tetragonal Pd3Au (I4/mmm) by OFR2 → formation energy -0.05 eV/atom
rhombohedral KNa2BiBr6 (R3) by LDA → formation energy -1.64 eV/atom
rhombohedral TiTaC2 (R3m) by HSE06 → formation energy -0.68 eV/atom
hexagonal NaBeP (P-6m2) by LDA → formation energy -0.45 eV/atom
orthorhombic Y2ScRh3Ni3In3 (Imm2) by r²SCAN → formation energy -0.58 eV/atom
MnRhTe (F-43m) by TM → formation energy -0.24 eV/atom
tetragonal CdZnPb2Bi4 (I-4) by HSE06 → formation energy 0.10 eV/atom
tetragonal HfZrRu2Sb2 (P-4m2) by SCAN+rVV10 → formation energy -0.70 eV/atom
orthorhombic V2CoSi2 (Immm) by mBEEF (remark: doubtful: it includes the strain energy of another functional's geometry) → formation energy -0.43 eV/atom
rhombohedral SrNiLiGa (R3m) by LDA (remark: doubtful: it includes the strain energy of another functional's geometry) → formation energy -0.27 eV/atom
rhombohedral Pd3Si2 (R-3m) by SevenNet-l3i5 (machine-learned potential) → formation energy -0.39 eV/atom
orthorhombic Mo2RhIr (Pmmm) by PBEsol → formation energy -0.26 eV/atom